r2SCAN+rVV10 run on C₁₈H₁₄Br₄N₂O₆ (P-1) finished: hole mass (at 23° from a) = 2.7 m_e, hole mass (at 3° from [1−11]) = 6.0 m_e
DFT-r2SCAN run on Bi2ZnTiO6 (I4mm) finished: hole mass (in the ab plane) = 1.5 m_e, hole mass (along c) = 11 m_e
r2SCAN+rVV10 run on K₈Sb₂Se (Immm) finished: hole mass (along a) = 1.5 m_e, hole mass (along c) = 4.7 m_e, hole mass (along b) = 6.1 m_e
r2SCAN+U run on lithium iron aluminum oxide Li₃FeAl₂O₆ (C2/m) finished: hole mass (along a) = 5.0 m_e, hole mass (along b) = 5.0 m_e, hole mass (normal to the ab plane) = 48 m_e
r2SCAN+rVV10 run on SbAsTe₃ (C2/m) finished: hole mass (at 11° from the normal to the ab plane) = 0.13 m_e, hole mass (along b) = 0.22 m_e, hole mass (at 11° from a) = 0.61 m_e
r2SCAN+rVV10 run on C₁₂H₂₆O₂ (P2₁/c) finished: hole mass (along b) = 6.2 m_e, hole mass (along a) = 9.9 m_e, hole mass (normal to the ab plane) = 41 m_e
DFT-r2SCAN run on KTb(CO₃)₂ (C2/c) finished: hole mass (at 13° from [101]) = 2.2 m_e, hole mass (along b) = 3.0 m_e, hole mass (at 2° from [10−1]) = 14 m_e
r2SCAN+U run on lithium lead uranium chloride LiPbUCl₆ (P-31c) finished: hole mass (along c) = 41 m_e
r2SCAN+U+rVV10 run on CsCdMnCl6 (C2) finished: hole mass (at 3° from a) = 5.1 m_e, hole mass (along b) = 31 m_e, hole mass (at 3° from the normal to the ab plane) = 42 m_e
r2SCAN+rVV10 run on KAlTe2 (C2/c) finished: hole mass (along a) = 0.87 m_e, hole mass (along b) = 0.87 m_e
r2SCAN+U run on PbCu2MnCl6 (R-3) finished: hole mass (in the ab plane) = 8.0 m_e, hole mass (along c) = 15 m_e
r2SCAN+U run on indium titanium oxide In₂TiO₃ (Pnma) finished: hole mass (along b) = 1.4 m_e, hole mass (along c) = 2.1 m_e, hole mass (along a) = 3.0 m_e
r2SCAN+rVV10 run on Np(HF₂)F₄ (C2/m) finished: hole mass (at 18° from the normal to the bc plane) = 22 m_e
r2SCAN+rVV10 run on K3SnIrCl8 (Pmn21) finished: hole mass (along a) = 17 m_e
DFT-r2SCAN run on lutetium yttrium nitride LuYN₂ (R-3m) finished: hole mass (in the ab plane) = 0.48 m_e, hole mass (along c) = 0.49 m_e
r2SCAN+rVV10 run on potassium lithium niobium selenide KLi₂NbSe₄ (I-42m) finished: hole mass (in the ab plane) = 1.8 m_e, hole mass (along c) = 0.92 m_e
r2SCAN+rVV10 run on C₁₃H₁₀Cl₂N₂PdS (P-1) finished: hole mass (at 11° from [1−1−1]) = 3.5 m_e, hole mass (at 15° from [101]) = 19 m_e
r2SCAN+rVV10 run on C₂₀H₂₈N₂O₄ (P-1) finished: hole mass (at 3° from b) = 1.7 m_e, hole mass (at 3° from the normal to the bc plane) = 5.2 m_e, hole mass (normal to the ab plane) = 41 m_e
r2SCAN+rVV10 run on cesium calcium mercury chloride Cs₃CaHg₂Cl₉ (P-3m1) finished: hole mass (in the ab plane) = 1.5 m_e, hole mass (along c) = 2.0 m_e
DFT-r2SCAN run on rubidium mercury beryllium fluoride RbHgBeF₆ (C2) finished: hole mass (at 12° from a) = 14 m_e, hole mass (at 12° from the normal to the ab plane) = 21 m_e
r2SCAN+rVV10 run on Cs₂SBr₄ (I4/mmm) finished: hole mass (in the ab plane) = 10 m_e
DFT-r2SCAN run on ZrO₂ (zirconium oxide) (Pnma) finished: hole mass (along c) = 2.0 m_e, hole mass (along b) = 2.0 m_e, hole mass (along a) = 14 m_e
DFT-r2SCAN run on RbMgInO3 (Cmcm) finished: hole mass (along c) = 1.7 m_e, hole mass (along a) = 1.9 m_e, hole mass (along b) = 7.8 m_e
DFT-r2SCAN run on potassium zirconium tungsten nitride K₂ZrWN₄ (I-4) finished: hole mass (in the ab plane) = 1.2 m_e, hole mass (along c) = 2.4 m_e